Calculated properties

| formula | symmetry | theory | remark | result |
|---|---|---|---|---|
| CaAg₂In | Fm3̄m, no. 225 | r²SCAN-L | - | volume 21.8 Å³ per atom |
| NbPtGa | F4̄3m, no. 216 | r²SCAN | doubtful | hole mass (harmonic mean over directions) 0.349 m_e |
| Y4RuNi | I422 | HSE03 | - | density of states within about 0.4 eV of the Fermi level 0.957 states/eV per atom |
| SnGeSi₆ | Cm, no. 8 | GAM | - | formation energy 0.10 eV per atom |